{"formula": "Rb3Nb2AsSe11", "sg": "Cc", "xc": "HSE", "theoretical smallest valence-to-conduction band separation at the same k-point [eV]": 2.09}